Relaxed structures from a DFT study of an As vacancy near the interface of pseudomorphic In0.5Al0.5As on In0.5Ga0.5As(001)

They can include metastable forms and reference structures, such as a clean host or a free molecule. Learned potentials proposed many of the starting structures, and made any amorphous part.

A periodic cell (Al24As95Ga24In48, charge -4, net moment 1 μB), relaxed in r2SCAN:
191
Lattice="11.8138 0 0 0 11.8138 0 0 0 35.1779" pbc="T T T"
As 4.292 1.45 0.695
As 10.199 1.457 0.702
As 1.59 4.438 0.701
As 7.495 4.441 0.695
As 4.295 7.363 0.701
As 10.202 7.362 0.693
As 7.497 10.348 0.701
As 1.584 10.351 0.698
Ga 2.937 2.936 2.177
Ga 8.839 2.948 2.178
In 5.893 5.895 2.202
In 11.801 5.905 2.195
Ga 2.94 8.862 2.173
Ga 8.855 8.856 2.177
In 5.89 11.805 2.199
In 11.793 11.804 2.208
As 1.579 1.47 3.644
As 7.475 1.484 3.641
As 4.3 4.394 3.634
As 10.2 4.415 3.632
As 1.576 7.402 3.63
As 7.489 7.389 3.634
As 4.291 10.321 3.641
As 10.192 10.322 3.655
In 11.778 2.931 5.134
Ga 2.936 5.896 5.083
Ga 8.842 5.9 5.111
In 5.889 8.849 5.135
Ga 2.932 11.798 5.142
Ga 8.818 11.81 5.133
In 5.868 2.919 5.165
In 0.005 8.882 5.152
As 1.571 4.436 6.526
As 4.306 7.331 6.546
As 4.272 1.448 6.612
As 10.188 1.447 6.583
As 7.478 4.426 6.57
As 10.199 7.379 6.556
As 1.591 10.337 6.614
As 7.425 10.368 6.593
In 11.79 5.884 8.033
Ga 8.835 8.883 8.015
In 0.056 0.097 8.121
Ga 2.826 2.922 8.067
Ga 8.811 2.925 8.054
In 5.888 5.885 8.081
Ga 3.034 8.845 8.067
In 5.749 11.707 8.185
As 1.595 7.344 9.445
As 10.209 10.342 9.449
As 7.425 1.458 9.512
As 4.291 4.378 9.496
As 10.185 4.417 9.487
As 7.503 7.394 9.487
As 1.723 1.406 9.61
As 4.08 10.351 9.669
In 0.054 2.934 10.869
In 0.065 8.919 10.905
In 5.855 8.896 10.886
Ga 8.849 11.811 10.947
Ga 2.954 5.89 10.952
Ga 8.849 5.905 10.96
In 5.776 2.841 11.069
As 4.086 1.315 12.351
As 10.218 1.525 12.384
As 1.598 4.422 12.429
As 7.477 4.393 12.387
As 4.39 7.324 12.411
As 10.238 7.406 12.367
As 7.463 10.353 12.413
Ga 1.538 10.188 12.566
In 0.125 0.121 13.768
In 5.85 0.101 13.822
Ga 3.055 2.941 13.847
Ga 8.868 2.97 13.844
Ga 3.063 8.852 13.844
Ga 8.896 8.905 13.83
In 5.963 5.886 13.887
In 0.03 5.951 13.852
As 7.523 1.484 15.332
As 10.244 4.449 15.329
As 1.654 7.397 15.346
As 7.545 7.417 15.336
As 10.292 10.405 15.271
As 1.629 1.56 15.386
As 4.338 4.449 15.371
As 4.389 10.339 15.373
In 0.029 8.896 16.745
Ga 2.979 0.009 16.764
Ga 8.906 0.006 16.754
In 0.022 2.996 16.822
In 5.938 2.96 16.794
Ga 2.972 5.919 16.81
Ga 8.893 5.929 16.776
In 5.968 8.888 16.825
As 4.332 1.483 18.282
As 10.232 1.492 18.28
As 1.622 4.456 18.32
As 7.533 4.452 18.278
As 4.339 7.404 18.291
As 10.254 7.412 18.264
As 1.619 10.352 18.273
As 7.567 10.363 18.3
In 0.021 0.013 19.723
In 5.934 0.01 19.728
Al 2.977 2.957 19.733
Al 8.88 2.968 19.723
In 0.018 5.939 19.742
In 5.928 5.918 19.734
Al 2.974 8.879 19.723
Al 8.9 8.871 19.731
As 1.621 1.486 21.219
As 7.53 1.495 21.216
As 4.325 4.434 21.218
As 10.227 4.442 21.213
As 1.625 7.41 21.223
As 7.535 7.398 21.214
As 4.323 10.347 21.215
As 10.24 10.346 21.222
Al 2.97 0.007 22.666
Al 8.878 0.009 22.663
In 0.015 2.964 22.669
In 5.924 2.96 22.677
Al 2.97 5.917 22.664
Al 8.876 5.916 22.666
In 0.021 8.874 22.686
In 5.924 8.868 22.668
As 10.225 1.48 24.148
As 1.615 4.445 24.148
As 4.319 7.386 24.148
As 7.522 10.352 24.147
As 4.316 1.478 24.151
As 7.524 4.445 24.151
As 10.224 7.386 24.151
As 1.622 10.355 24.158
In 0.008 0.007 25.619
In 5.915 0.003 25.618
Al 2.961 2.959 25.599
Al 8.869 2.956 25.601
In 0.008 5.91 25.618
In 5.915 5.91 25.617
Al 2.965 8.862 25.603
Al 8.868 8.866 25.599
As 1.61 1.491 27.082
As 7.515 1.489 27.082
As 4.307 4.425 27.08
As 10.216 4.423 27.081
As 1.609 7.395 27.082
As 7.516 7.397 27.08
As 4.311 10.33 27.083
As 10.213 10.332 27.08
Al 2.957 0.002 28.536
Al 8.863 0.002 28.534
Al 2.957 5.908 28.535
Al 8.864 5.909 28.535
In 0.004 2.956 28.56
In 5.908 2.955 28.558
In 0.002 8.863 28.557
In 5.913 8.862 28.56
As 4.304 1.466 30.014
As 10.21 1.466 30.01
As 1.604 4.444 30.014
As 7.509 4.444 30.012
As 4.304 7.373 30.01
As 10.212 7.373 30.012
As 1.603 10.35 30.012
As 7.511 10.351 30.014
In 11.809 -0.001 31.5
Al 2.95 2.952 31.472
Al 8.858 2.952 31.468
In 5.903 5.905 31.5
In 11.812 5.907 31.502
Al 2.952 8.859 31.469
Al 8.858 8.86 31.471
In 5.904 11.813 31.503
As 1.596 1.49 32.947
As 7.506 1.491 32.947
As 4.297 4.415 32.947
As 10.204 4.412 32.943
As 1.601 7.397 32.947
As 7.505 7.396 32.946
As 4.296 10.319 32.946
As 10.204 10.322 32.946
In 5.895 2.946 34.445
In 11.802 2.95 34.445
Al 2.944 5.902 34.411
Al 8.853 5.902 34.404
In 5.899 8.856 34.445
In 11.805 8.855 34.441
Al 2.942 11.808 34.405
Al 8.85 11.811 34.41

A periodic cell (Al24As95Ga24In48, charge -3), relaxed in r2SCAN:
191
Lattice="11.8138 0 0 0 11.8138 0 0 0 35.1779" pbc="T T T"
As 4.289 1.45 0.696
As 10.195 1.456 0.701
As 1.588 4.438 0.701
As 7.493 4.439 0.693
As 4.292 7.361 0.7
As 10.199 7.365 0.697
As 1.581 10.349 0.695
As 7.496 10.346 0.701
Ga 2.93 2.932 2.179
Ga 8.833 2.945 2.178
In 5.887 5.889 2.2
In 11.796 5.9 2.2
Ga 2.935 8.857 2.173
Ga 8.847 8.852 2.182
In 5.884 11.8 2.203
In 11.787 11.8 2.206
As 1.572 1.466 3.64
As 7.47 1.482 3.638
As 4.296 4.389 3.63
As 10.194 4.41 3.629
As 1.573 7.398 3.628
As 7.482 7.384 3.631
As 4.285 10.316 3.639
As 10.188 10.32 3.652
In 11.772 2.927 5.132
Ga 2.93 5.888 5.083
Ga 8.836 5.894 5.111
In 5.883 8.844 5.134
Ga 2.926 11.794 5.14
Ga 8.81 11.804 5.131
In 5.861 2.913 5.165
In 11.812 8.875 5.153
As 1.565 4.431 6.524
As 4.302 7.324 6.541
As 4.266 1.443 6.609
As 10.182 1.444 6.579
As 7.472 4.422 6.567
As 10.194 7.374 6.554
As 1.586 10.334 6.61
As 7.421 10.362 6.59
In 11.785 5.879 8.03
Ga 8.83 8.877 8.014
In 0.051 0.092 8.119
Ga 2.821 2.916 8.067
Ga 8.803 2.918 8.054
In 5.882 5.88 8.081
Ga 3.029 8.838 8.062
In 5.744 11.702 8.182
As 1.59 7.34 9.443
As 10.203 10.339 9.445
As 7.418 1.453 9.51
As 4.284 4.375 9.495
As 10.181 4.412 9.483
As 7.497 7.39 9.486
As 1.718 1.401 9.608
As 4.077 10.343 9.661
In 0.053 2.933 10.868
In 0.055 8.911 10.898
In 5.852 8.895 10.885
Ga 8.848 11.809 10.946
Ga 2.951 5.89 10.951
Ga 8.843 5.9 10.958
In 5.774 2.844 11.067
As 4.089 1.322 12.355
As 10.218 1.524 12.383
As 1.598 4.422 12.427
As 7.477 4.392 12.388
As 4.387 7.325 12.411
As 10.232 7.401 12.366
As 7.462 10.353 12.411
Ga 1.516 10.165 12.583
In 0.121 0.124 13.774
In 5.851 0.101 13.821
Ga 3.057 2.946 13.85
Ga 8.87 2.97 13.844
Ga 8.891 8.903 13.83
In 0.028 5.947 13.851
In 5.964 5.891 13.885
Ga 3.063 8.845 13.855
As 7.525 1.484 15.332
As 10.245 4.449 15.329
As 7.546 7.417 15.337
As 10.29 10.404 15.275
As 1.632 1.561 15.385
As 4.341 4.455 15.372
As 1.649 7.393 15.352
As 4.39 10.34 15.371
Ga 2.981 0.011 16.763
Ga 8.908 0.009 16.755
In 0.027 3 16.821
In 5.94 2.961 16.796
Ga 2.977 5.921 16.813
Ga 8.896 5.93 16.775
In 0.029 8.898 16.752
In 5.971 8.892 16.824
As 4.335 1.484 18.282
As 10.238 1.494 18.277
As 1.627 4.46 18.321
As 7.537 4.454 18.278
As 4.344 7.408 18.289
As 10.255 7.413 18.265
As 1.624 10.357 18.273
As 7.571 10.367 18.299
In 0.027 0.018 19.723
In 5.939 0.017 19.729
Al 2.983 2.962 19.733
Al 8.885 2.97 19.723
In 0.024 5.945 19.743
In 5.933 5.922 19.733
Al 2.98 8.884 19.723
Al 8.905 8.877 19.732
As 1.627 1.493 21.218
As 7.536 1.501 21.218
As 4.332 4.439 21.22
As 10.235 4.445 21.214
As 1.631 7.416 21.225
As 7.54 7.404 21.213
As 4.332 10.351 21.215
As 10.247 10.351 21.223
Al 2.977 0.013 22.665
Al 8.884 0.014 22.663
In 0.021 2.967 22.671
In 5.929 2.965 22.679
Al 2.976 5.921 22.664
Al 8.881 5.92 22.665
In 0.026 8.879 22.686
In 5.93 8.871 22.671
As 10.231 1.484 24.149
As 1.621 4.451 24.148
As 4.326 7.39 24.15
As 7.528 10.357 24.147
As 4.323 1.482 24.152
As 7.529 4.451 24.152
As 10.23 7.389 24.151
As 1.627 10.361 24.157
In 0.014 0.011 25.62
In 5.921 0.006 25.618
Al 2.966 2.963 25.6
Al 8.875 2.963 25.601
In 0.013 5.914 25.618
In 5.921 5.915 25.619
Al 2.97 8.869 25.602
Al 8.874 8.87 25.599
As 1.614 1.496 27.083
As 7.52 1.495 27.08
As 4.315 4.429 27.082
As 10.223 4.429 27.083
As 1.614 7.401 27.08
As 7.521 7.402 27.081
As 4.317 10.335 27.084
As 10.222 10.336 27.081
Al 2.959 0.004 28.537
Al 8.865 0.004 28.535
Al 2.959 5.911 28.536
Al 8.866 5.911 28.536
In 0.005 2.956 28.562
In 5.912 2.955 28.561
In 0.006 8.863 28.559
In 5.913 8.862 28.562
As 4.307 1.468 30.015
As 10.213 1.468 30.014
As 1.606 4.446 30.012
As 7.512 4.446 30.012
As 4.307 7.374 30.014
As 10.214 7.375 30.013
As 1.605 10.352 30.013
As 7.512 10.353 30.013
Al 2.949 2.953 31.472
Al 8.857 2.953 31.473
In 5.903 5.904 31.503
In 11.811 5.904 31.502
Al 2.951 8.858 31.472
Al 8.857 8.86 31.471
In 5.903 11.81 31.503
In 11.81 11.811 31.502
As 1.594 1.491 32.944
As 7.503 1.489 32.945
As 4.298 4.414 32.946
As 10.206 4.415 32.946
As 1.597 7.395 32.944
As 7.504 7.397 32.943
As 4.298 10.319 32.947
As 10.204 10.322 32.945
In 5.892 2.944 34.444
In 11.801 2.946 34.447
Al 2.942 5.9 34.41
Al 8.849 5.903 34.407
In 5.897 8.852 34.447
In 11.802 8.853 34.441
Al 2.939 11.807 34.406
Al 8.848 11.808 34.41

A periodic cell (Al24As95Ga24In48, charge -2, net moment 1 μB), relaxed in r2SCAN:
191
Lattice="11.8138 0 0 0 11.8138 0 0 0 35.1779" pbc="T T T"
As 4.311 1.49 0.718
As 10.224 1.495 0.717
As 1.61 4.469 0.717
As 7.518 4.475 0.721
As 4.32 7.4 0.717
As 10.222 7.396 0.714
As 1.617 10.392 0.725
As 7.519 10.375 0.717
In 5.918 0.03 2.21
In 0.023 0.055 2.223
Ga 2.965 2.987 2.199
Ga 8.881 2.994 2.196
In 0.017 5.943 2.212
In 5.928 5.951 2.221
Ga 2.979 8.903 2.195
Ga 8.882 8.895 2.195
As 7.519 1.522 3.646
As 1.609 7.448 3.644
As 1.602 1.552 3.689
As 4.322 4.464 3.656
As 10.24 4.464 3.67
As 7.528 7.437 3.672
As 4.34 10.362 3.676
As 10.251 10.363 3.651
Ga 2.96 0.035 5.141
Ga 8.892 0.046 5.115
In 5.929 2.997 5.136
Ga 2.969 5.973 5.117
In 0.028 3.045 5.21
Ga 8.901 5.965 5.154
In 0.036 8.914 5.167
In 5.958 8.916 5.189
As 4.325 1.523 6.574
As 10.235 1.51 6.59
As 7.523 4.486 6.584
As 1.587 4.608 6.641
As 4.34 7.409 6.591
As 10.256 7.446 6.628
As 1.616 10.393 6.624
As 7.594 10.389 6.615
In 5.954 0.051 8.034
Ga 2.952 3.044 8.006
In 11.761 0.003 8.121
Ga 8.889 3.011 8.057
In 5.945 5.954 8.09
Ga 2.997 8.883 8.086
In 0.044 6.112 8.241
Ga 8.989 8.959 8.172
As 1.608 1.563 9.411
As 7.529 1.521 9.502
As 4.328 4.454 9.501
As 10.238 4.492 9.531
As 7.555 7.426 9.526
As 4.38 10.378 9.464
As 1.611 7.657 9.747
As 10.443 10.254 9.743
In 0.024 2.968 10.947
Ga 2.736 11.683 10.864
Ga 8.91 11.791 10.906
In 5.866 2.917 10.99
Ga 2.971 5.953 10.951
Ga 8.945 6.003 11.049
In 5.918 8.881 10.97
In 1.034 9.672 11.696
As 4.209 1.372 12.333
As 10.421 7.592 12.263
As 10.219 1.473 12.394
As 7.516 4.419 12.394
As 1.593 4.459 12.421
As 4.356 7.347 12.436
As 7.521 10.349 12.425
In 11.749 11.571 13.694
Ga 2.918 2.882 13.81
In 11.712 5.938 13.809
Ga 2.719 8.715 13.758
Ga 8.905 8.772 13.799
In 5.822 11.759 13.836
Ga 8.832 2.914 13.865
In 5.91 5.834 13.897
As 1.528 1.325 15.199
As 4.185 10.224 15.227
As 7.453 1.415 15.312
As 4.276 4.343 15.324
As 10.196 4.387 15.316
As 7.497 7.351 15.321
As 1.548 7.252 15.387
As 10.171 10.265 15.35
In 11.785 2.836 16.706
In 5.828 8.807 16.724
Ga 2.913 11.736 16.712
In 5.88 2.89 16.791
Ga 2.912 5.794 16.806
Ga 8.834 5.859 16.776
In 11.789 8.794 16.789
Ga 8.811 11.752 16.776
As 4.262 1.395 18.235
As 10.179 1.419 18.247
As 7.437 10.27 18.243
As 1.548 4.305 18.254
As 7.475 4.385 18.264
As 4.274 7.315 18.252
As 10.186 7.322 18.274
As 1.572 10.291 18.254
Al 2.923 2.869 19.71
Al 8.836 2.906 19.706
In 11.79 5.829 19.706
In 5.881 5.864 19.724
Al 2.926 8.806 19.7
Al 8.816 8.809 19.701
In 5.866 11.755 19.713
In 11.784 11.764 19.711
As 1.571 1.422 21.208
As 7.476 1.434 21.185
As 4.273 4.368 21.185
As 10.184 4.372 21.202
As 1.574 7.331 21.182
As 7.481 7.345 21.204
As 4.271 10.277 21.201
As 10.175 10.284 21.185
Al 2.933 5.862 22.642
In 11.789 8.815 22.648
Al 8.836 11.775 22.643
In 5.885 2.914 22.659
In 11.795 2.912 22.669
Al 8.84 5.867 22.652
In 5.884 8.823 22.67
Al 2.929 11.764 22.658
As 4.283 1.433 24.134
As 10.187 1.431 24.135
As 1.583 4.405 24.136
As 7.486 4.403 24.135
As 4.28 7.336 24.134
As 10.191 7.342 24.135
As 1.574 10.3 24.135
As 7.489 10.314 24.136
Al 2.941 2.927 25.591
Al 8.846 2.927 25.591
In 5.894 5.882 25.611
In 11.802 5.884 25.611
Al 2.938 8.83 25.591
Al 8.847 8.836 25.591
In 5.894 11.791 25.612
In 11.799 11.786 25.61
As 1.587 1.466 27.074
As 7.496 1.468 27.077
As 4.29 4.4 27.076
As 10.197 4.401 27.074
As 1.588 7.373 27.078
As 7.496 7.375 27.075
As 4.289 10.306 27.073
As 10.196 10.307 27.077
Al 2.948 5.896 28.535
Al 8.855 5.897 28.533
Al 2.948 11.803 28.532
Al 8.855 11.804 28.535
In 5.902 2.945 28.559
In 11.809 2.945 28.558
In 5.902 8.852 28.558
In 11.809 8.852 28.559
As 4.298 1.461 30.014
As 10.204 1.461 30.015
As 1.596 4.439 30.017
As 7.504 4.438 30.015
As 4.298 7.368 30.015
As 10.205 7.368 30.016
As 1.597 10.345 30.016
As 7.504 10.346 30.017
In 0.003 0.007 31.505
In 5.91 0.009 31.505
Al 2.956 2.96 31.477
Al 8.862 2.959 31.478
In 0.004 5.917 31.508
In 5.91 5.913 31.505
Al 2.956 8.866 31.478
Al 8.864 8.867 31.479
As 1.604 1.502 32.953
As 7.51 1.503 32.959
As 4.307 4.429 32.957
As 10.213 4.429 32.954
As 1.605 7.412 32.962
As 7.512 7.408 32.954
As 4.307 10.337 32.955
As 10.215 10.337 32.959
Al 2.964 0.024 34.417
Al 8.871 0.022 34.423
In 0.011 2.977 34.45
Al 2.966 5.928 34.424
Al 8.87 5.928 34.419
In 5.92 8.883 34.449
In 5.917 2.978 34.459
In 0.015 8.89 34.462

A periodic cell (Al24As95Ga24In48, charge -1), relaxed in r2SCAN:
191
Lattice="11.8138 0 0 0 11.8138 0 0 0 35.1779" pbc="T T T"
As 4.301 1.49 0.727
As 10.209 1.488 0.722
As 1.596 4.463 0.721
As 7.504 4.465 0.73
As 4.305 7.395 0.722
As 10.208 7.394 0.727
As 1.596 10.381 0.734
As 7.503 10.368 0.722
In 5.903 0.022 2.21
In 11.802 0.033 2.227
Ga 2.948 2.984 2.201
Ga 8.861 2.978 2.2
In -0.001 5.931 2.212
In 5.906 5.938 2.219
Ga 2.963 8.896 2.196
Ga 8.858 8.888 2.201
As 1.59 1.521 3.678
As 7.498 1.507 3.666
As 10.222 4.447 3.675
As 4.301 4.463 3.674
As 1.585 7.442 3.652
As 7.498 7.427 3.679
As 4.33 10.35 3.684
As 10.199 10.363 3.683
Ga 2.949 0.022 5.134
In 5.902 2.98 5.141
Ga 8.867 5.944 5.138
Ga 2.946 5.98 5.127
Ga 8.833 0.029 5.167
In 0.004 2.994 5.182
In 0.002 8.907 5.159
In 5.942 8.907 5.204
As 4.311 1.492 6.591
As 10.226 1.476 6.614
As 1.58 4.547 6.602
As 7.495 4.47 6.587
As 4.3 7.44 6.626
As 10.215 7.433 6.613
As 1.591 10.384 6.62
As 7.51 10.389 6.709
Ga 2.952 3.025 7.996
Ga 8.848 2.97 8.041
In 11.796 0.003 8.14
In 5.915 5.957 8.068
In 11.809 6.014 8.132
Ga 2.946 8.924 8.127
In 5.81 0.009 8.172
Ga 8.948 8.917 8.173
As 1.57 1.617 9.446
As 7.526 1.47 9.515
As 4.34 4.426 9.488
As 10.174 4.489 9.49
As 7.474 7.455 9.541
As 1.589 7.483 9.63
As 10.42 10.254 9.735
As 4.13 10.445 9.695
In 11.759 3.014 10.943
Ga 2.959 5.882 10.934
In 5.942 2.963 10.971
Ga 8.849 5.958 10.975
In 5.847 8.933 10.999
Ga 8.922 11.8 10.964
Ga 2.634 0.196 11.188
In 0.403 8.952 11.557
As 10.304 1.415 12.422
As 4.332 1.53 12.428
As 1.594 4.428 12.426
As 7.54 4.426 12.425
As 4.297 7.344 12.408
As 10.242 7.388 12.425
As 7.519 10.345 12.432
In 0.583 11.679 13.204
Ga 2.683 8.656 13.77
Ga 8.881 2.874 13.873
Ga 2.982 2.966 13.901
In 11.752 5.839 13.892
In 5.932 5.899 13.898
Ga 8.939 8.89 13.893
In 5.85 11.767 13.866
As 10.448 10.451 15.093
As 1.589 1.375 15.21
As 4.155 10.226 15.185
As 7.488 1.418 15.318
As 7.525 7.404 15.327
As 4.341 4.422 15.364
As 10.186 4.355 15.359
As 1.523 7.262 15.417
In 11.809 2.83 16.732
In 5.831 8.834 16.723
In 11.757 8.891 16.734
Ga 8.958 11.746 16.66
Ga 2.935 11.756 16.715
In 5.923 2.905 16.806
Ga 2.957 5.839 16.833
Ga 8.845 5.888 16.788
As 4.299 1.405 18.225
As 10.208 1.409 18.243
As 1.577 4.332 18.239
As 10.218 7.364 18.239
As 1.589 10.305 18.238
As 7.513 10.307 18.153
As 7.502 4.409 18.269
As 4.3 7.353 18.268
Al 2.951 2.885 19.7
Al 8.868 2.916 19.697
In 0.001 5.864 19.69
In 5.903 5.881 19.736
Al 2.942 8.841 19.706
Al 8.832 8.831 19.669
In 0.002 11.771 19.718
In 5.937 11.769 19.675
As 1.596 1.444 21.196
As 7.505 1.453 21.175
As 4.291 4.381 21.178
As 10.212 4.396 21.179
As 1.593 7.356 21.175
As 7.505 7.374 21.189
As 4.317 10.308 21.172
As 10.189 10.293 21.17
Al 2.947 5.877 22.637
Al 8.86 5.884 22.637
In 11.799 8.828 22.647
Al 2.961 11.783 22.641
Al 8.856 11.787 22.636
In 0 2.932 22.661
In 5.904 2.924 22.655
In 5.901 8.84 22.664
As 4.301 1.446 24.129
As 10.205 1.446 24.122
As 1.597 4.42 24.13
As 7.504 4.418 24.12
As 4.297 7.35 24.123
As 10.204 7.352 24.129
As 1.595 10.317 24.115
As 7.504 10.329 24.129
Al 2.952 2.938 25.586
Al 8.858 2.938 25.582
In 5.905 5.891 25.604
In 11.812 5.892 25.61
Al 2.948 8.841 25.581
Al 8.857 8.846 25.586
In 0.001 11.796 25.6
In 5.906 11.799 25.611
As 1.597 1.476 27.068
As 7.506 1.479 27.071
As 4.3 4.41 27.071
As 10.205 4.408 27.07
As 1.598 7.385 27.072
As 7.503 7.384 27.07
As 4.297 10.314 27.067
As 10.208 10.318 27.069
Al 2.952 5.903 28.531
Al 8.858 5.902 28.53
Al 2.951 11.808 28.529
Al 8.86 11.81 28.53
In 5.906 2.949 28.555
In 11.812 2.948 28.554
In 5.904 8.856 28.555
In 11.812 8.857 28.555
As 4.299 1.465 30.013
As 10.206 1.466 30.016
As 1.598 4.443 30.014
As 7.505 4.442 30.015
As 4.298 7.373 30.016
As 10.206 7.373 30.014
As 1.599 10.349 30.015
As 7.505 10.349 30.015
In 5.905 0.006 31.503
In 11.813 0.005 31.503
Al 2.952 2.96 31.476
Al 8.858 2.96 31.478
In 5.906 5.913 31.502
In 11.812 5.914 31.503
Al 2.951 8.868 31.479
Al 8.86 8.866 31.477
As 1.598 1.5 32.957
As 7.504 1.5 32.96
As 4.301 4.429 32.959
As 10.206 4.431 32.96
As 1.597 7.408 32.962
As 7.506 7.405 32.958
As 4.298 10.339 32.962
As 10.209 10.335 32.962
Al 2.95 0.021 34.426
Al 8.859 0.016 34.423
In -0.001 2.97 34.448
Al 2.954 5.924 34.423
Al 8.859 5.924 34.425
In 5.907 8.876 34.447
In 5.907 2.972 34.454
In 0.003 8.88 34.459

A periodic cell (Al24As95Ga24In48, charge -1), relaxed in r2SCAN:
191
Lattice="11.8138 0 0 0 11.8138 0 0 0 35.1779" pbc="T T T"
As 4.309 1.494 0.711
As 10.224 1.498 0.712
As 1.608 4.471 0.711
As 7.516 4.476 0.715
As 4.318 7.406 0.712
As 10.22 7.403 0.704
As 1.617 10.394 0.718
As 7.516 10.377 0.711
In 5.917 0.034 2.194
In 0.024 0.057 2.209
Ga 2.963 2.989 2.185
Ga 8.878 2.994 2.183
In 0.014 5.952 2.192
In 5.925 5.952 2.206
Ga 2.979 8.909 2.184
Ga 8.879 8.896 2.181
As 7.514 1.522 3.637
As 4.32 4.466 3.644
As 1.605 7.452 3.632
As 10.249 10.366 3.638
As 1.603 1.551 3.68
As 10.234 4.475 3.651
As 7.522 7.439 3.662
As 4.342 10.369 3.67
Ga 2.967 0.043 5.128
Ga 8.89 0.044 5.093
In 5.925 2.998 5.12
Ga 2.965 5.974 5.092
Ga 8.888 5.962 5.132
In 0.032 8.918 5.145
In 0.026 3.057 5.174
In 5.956 8.92 5.175
As 4.327 1.532 6.575
As 10.217 1.537 6.554
As 7.512 4.489 6.577
As 1.59 4.604 6.618
As 4.333 7.406 6.573
As 10.259 7.432 6.607
As 1.62 10.39 6.606
As 7.596 10.39 6.609
In 5.955 0.054 8.023
In 11.798 0.077 8.038
Ga 8.875 3.016 8.045
Ga 2.949 3.058 7.997
In 5.931 5.956 8.073
Ga 2.998 8.875 8.062
Ga 8.964 8.916 8.127
In 0.035 6.08 8.207
As 1.621 1.574 9.411
As 4.376 10.37 9.438
As 7.515 1.535 9.504
As 4.314 4.479 9.513
As 10.231 4.481 9.527
As 7.543 7.418 9.526
As 10.374 10.368 9.62
As 1.588 7.636 9.712
Ga 2.668 11.589 10.832
Ga 8.902 0.039 10.93
In 0.005 2.945 10.938
In 5.939 8.929 10.945
In 5.829 2.906 10.99
Ga 2.91 5.941 10.958
Ga 8.927 5.982 11.032
In 0.605 9.689 11.353
As 4.167 1.33 12.306
As 10.387 7.585 12.259
As 10.28 1.425 12.447
As 1.584 4.427 12.423
As 7.505 4.401 12.39
As 4.335 7.389 12.411
As 7.546 10.356 12.423
In 0.008 11.398 13.669
Ga 2.917 2.842 13.815
In 11.715 5.929 13.769
Ga 8.906 8.781 13.827
In 5.864 11.81 13.792
Ga 8.858 2.91 13.865
In 5.905 5.829 13.895
Ga 3.126 8.539 14.171
As 1.513 1.278 15.183
As 7.463 1.436 15.32
As 4.265 4.339 15.313
As 10.214 4.399 15.313
As 7.497 7.341 15.321
As 4.309 10.311 15.337
As 1.506 7.253 15.416
As 10.156 10.276 15.373
In 11.791 2.819 16.692
In 5.882 2.907 16.798
Ga 2.926 5.779 16.826
Ga 8.842 5.855 16.782
In 5.907 8.789 16.811
In 11.763 8.834 16.837
Ga 2.888 11.771 16.769
Ga 8.811 11.769 16.793
As 1.54 4.302 18.248
As 4.272 1.415 18.251
As 10.185 1.429 18.254
As 7.479 4.392 18.268
As 4.279 7.311 18.262
As 10.185 7.317 18.287
As 1.575 10.298 18.282
As 7.465 10.298 18.289
Al 2.926 2.885 19.723
Al 8.839 2.913 19.716
In 11.791 5.826 19.723
In 5.888 5.861 19.745
Al 2.932 8.805 19.721
Al 8.832 8.811 19.73
In 5.861 11.768 19.746
In 11.781 11.779 19.736
As 1.574 1.436 21.214
As 7.481 1.445 21.195
As 4.276 4.372 21.197
As 10.185 4.373 21.211
As 1.575 7.332 21.188
As 7.482 7.351 21.214
As 4.271 10.279 21.213
As 10.186 10.288 21.203
In 5.889 2.919 22.678
In 11.796 2.918 22.687
Al 2.935 5.867 22.655
Al 8.843 5.872 22.664
In 5.887 8.828 22.688
In 11.798 8.818 22.668
Al 2.929 11.771 22.668
Al 8.838 11.782 22.656
As 4.284 1.436 24.14
As 10.188 1.435 24.142
As 1.584 4.412 24.143
As 7.489 4.41 24.143
As 4.282 7.34 24.141
As 10.193 7.345 24.141
As 1.578 10.308 24.143
As 7.491 10.321 24.143
Al 2.942 2.932 25.598
Al 8.847 2.932 25.599
In 5.894 5.887 25.622
In 11.803 5.889 25.622
Al 2.94 8.836 25.599
Al 8.849 8.841 25.597
In 5.895 11.796 25.623
In 11.799 11.791 25.621
As 1.589 1.472 27.077
As 7.496 1.474 27.08
As 4.29 4.403 27.079
As 10.198 4.405 27.078
As 1.589 7.379 27.082
As 7.497 7.381 27.078
As 4.291 10.31 27.078
As 10.197 10.31 27.081
Al 2.948 5.901 28.537
Al 8.855 5.902 28.536
Al 2.948 11.808 28.536
Al 8.854 11.808 28.537
In 5.902 2.949 28.563
In 11.81 2.95 28.562
In 5.903 8.857 28.563
In 11.809 8.856 28.564
As 4.298 1.465 30.015
As 10.204 1.466 30.015
As 1.597 4.444 30.017
As 7.504 4.443 30.016
As 4.297 7.372 30.015
As 10.205 7.372 30.017
As 1.597 10.35 30.017
As 7.505 10.35 30.018
In 0.002 0.012 31.501
In 5.91 0.013 31.503
Al 2.956 2.964 31.475
Al 8.861 2.963 31.476
In 0.004 5.921 31.506
In 5.908 5.917 31.502
Al 2.956 8.87 31.477
Al 8.864 8.871 31.477
As 1.603 1.506 32.95
As 7.51 1.505 32.957
As 4.306 4.434 32.955
As 10.212 4.434 32.951
As 1.605 7.415 32.959
As 7.51 7.41 32.951
As 4.307 10.341 32.951
As 10.215 10.342 32.956
Al 2.963 0.028 34.409
Al 8.87 0.025 34.418
In 0.009 2.98 34.441
In 5.915 2.981 34.448
Al 2.964 5.932 34.419
Al 8.868 5.931 34.412
In 5.918 8.886 34.44
In 0.015 8.895 34.452
